Within evGW0@PBEsol, Sc4SSeTe4 (Cm, monoclinic) is found to have a theoretical minimum direct band gap of 1.655 eV.
Within DFT-HSE06, Bi2TeO6 (Aea2, orthorhombic) is found to have a theoretical minimum direct band gap of 2.776 eV.